First-principles data

- clean Si(100)-p(2×2) buckled-dimer surface after addition of 6.8 F atoms per nm², recoil ejection of F from the surface, primary knock-on atom F in the topmost position, 1 F–Si bond to the slab, directed along the normal toward vacuum, 1.18 nm² cell, 0 K: r²SCAN molecular dynamics (remark: this method missed its lab check on differences between elements' cohesive energies) min. recoil energy required for ejection 6.79 eV, threshold recoil energy divided by the unrelaxed removal energy 1.19